{"formula": "AlSiCN", "sg": "P3m1, No. 156", "xc": "DFT (r2SCAN)", "r2SCAN high-frequency relative permittivity": 5.36}